compound; symmetry; case; method; remark; result
Zn7Nb6; R-3m; r2SCAN-relaxed structure; LAK + Boltzmann transport with a constant mean free path; the same calculation in r2SCAN missed its lab check; "ordinary RH at 295 K (H ∥ a, low-field limit, negative if electron-like) 5.58 ×10⁻¹⁰ m³/C; weak-field ordinary Hall constant at 295 K for a c-axis field (positive if hole-like) -25.3 ×10⁻¹⁰ m³/C; orientation-averaged normal Hall coefficient at 295 K (low field, negative for n-type conduction) -4.70 ×10⁻¹⁰ m³/C"
a single Pd adatom on bare α-Al2O3(0001); -; unreacted with the surface; rev-vdW-DF2; the same calculation in r2SCAN+rVV10 missed its lab check; energy gain on adsorption of an isolated atom, E(slab) + E(free atom) − E(adatom/slab) 1.61 eV
the reaction HF* + O* → OH* + F* on Ru(0001); -; -; harmonic transition-state theory on rev-vdW-DF2; this method missed its lab check on barriers; "log10 of the forward rate coefficient in s⁻¹ per surface site at 200 °C, for unit coverages of the reactants 10.8; log10 of the forward rate coefficient in s⁻¹ per surface site at 300 °C, for unit coverages of the reactants 10.8; log10 of the forward rate coefficient in s⁻¹ per surface site at 400 °C, for unit coverages of the reactants 10.9; log10 of the reverse rate constant in s⁻¹ at 300 °C, per site at unit coverages 11.4"
adsorbate-free TiN(100) versus a-Si3N4 with coverages of 4.3 NH2 nm⁻² and 4.3 NH nm⁻²; -; "initial uptake of (benzene)(1,3-cyclohexadiene)ruthenium after the inhibitor acetic acid (100 Pa; a full layer wherever it stays), precursor pressure of 10 Pa"; transition-state theory on rev-vdW-DF2//r2SCAN+rVV10 (no better than guessing on published processes); "this method missed its lab check on sticking probabilities; first steps on ideal surfaces, not a film's selectivity; one patch of a glass that a learned potential made; the limits are for a further step that takes 1 s or no time; the slab has a lower form; this approach missed its lab check on selectivity; uptake on Si3N4 may be too low; uptake on TiN(100) is rough"; "lower bound of log10 of the TiN(100)-to-Si3N4 uptake-rate ratio at 150 °C -32.8; lower bound of log10 of the TiN(100)-to-Si3N4 uptake-rate ratio at 250 °C -26.6; lower bound of log10 of the TiN(100)-to-Si3N4 uptake-rate ratio at 350 °C -22.4; upper limit of the common logarithm of the ratio of the uptake rate on the (100) surface of TiN to that on Si3N4 at 150 °C -21.3; upper limit of the common logarithm of the ratio of the uptake rate on the (100) surface of TiN to that on Si3N4 at 250 °C -14.5; upper limit of the common logarithm of the ratio of the uptake rate on the (100) surface of TiN to that on Si3N4 at 350 °C -10.8"